DFT-PBEsol gives KAlBiH [P3m1] a mean electron mass of 0.06 electron masses.